Simulation summary

Crystal, Symmetry, System, Functional, Remark, Result
AlGaIn3N5, #160, under biaxial strain of +3% in the (10-10) plane, PET-OMat-S (machine-learned potential), -, lowest zone-center optical phonon frequency (negative if imaginary) 60.12 cm-1
ZnInTlSiTe4, #23, "+1.5% strain along [100], no Poisson relaxation", DFT-PBEsol, without LO-TO splitting, maximum zone-center phonon frequency (no LO-TO splitting) 331 cm-1
NiSi2, Fm-3m, +1.5% biaxial strain in the (110) plane, GFN1-xTB (tight binding), without LO-TO splitting, maximum zone-center phonon frequency (no LO-TO splitting) 203 cm-1
wurtzite InN, -, +3% [1-100]/[0001] shear strain, DFT-r2SCAN, -, strain energy per atom 2.225 meV/atom; shear stress τ 1.517 GPa
ZnCu4Hf, #216, -, PET-OMat-S (machine-learned potential), -, polycrystalline shear modulus in the Voigt-Reuss-Hill approximation 56.40 GPa; isotropic Young's modulus in the Voigt–Reuss–Hill (VRH) scheme 148.2 GPa; stiffness matrix element C11 183.3 GPa; stiffness matrix element C12 107.1 GPa; stiffness matrix element C44 73.33 GPa; Hill-averaged Poisson ratio 0.314
CaLaCuGa, F-43m, -, DFT-PBEsol, -, Debye temperature from elastic constants 253.1 K
AlGa3In3P7, #160, -, DFT-PBEsol, doubtful, static relative permittivity 13
CdNi6Ti, #123, -, N12, -, magnetic moment 0.1 Bohr magnetons per atom